Simulation summary

WTc2Ga (Fm-3m, no. 225) | r2SCAN+rVV10 | formation energy: -0.18 eV per atom
hafnium tungstate (HfW2O8) (P-3m1, no. 164) | rev-vdW-DF2 | cell volume per atom: 16.4 Å³/atom
10^19.7 cm⁻³ Na-doped SnO from growth at 700 °C and anion share 1 | r2SCAN | log₁₀(p/cm⁻³): 19.72 | log10 of the compensating charge density in cm⁻³: 14.29 | log10 of the solid solubility limit in atoms/cm³: 20.13 | thermodynamic supersaturation: -0.140 eV
Sc2O2Se (P-3m1, no. 164) | DFT (PBEsol) | formation energy: -3.02 eV per atom